Simulation summary

compound & method & remark & harmonic heat capacity at 500 K [J g⁻¹ K⁻¹] & harmonic heat capacity at 600 K [J g⁻¹ K⁻¹] \\
\hline
a-Fe$_{67}$Si$_{20}$Hf$_{13}$ & r2SCAN meta-GGA & a learned potential made the glass & 0.363 & 0.367 \\
melt-quenched amorphous Hf$_{0.58}$Zr$_{0.42}$O$_2$ & r2SCAN+rVV10 & a learned potential made the glass & 0.385 & 0.397 \\